Simulation summary

DD-RSH-CAM run on Al7BN8 (Cm), interstitial C, an ordered alloy (remark: a lower state may be missing; this method missed its lab check on levels) finished: full width at half maximum of the emission band at 300 K for hole capture at charge +1 = 0.93 eV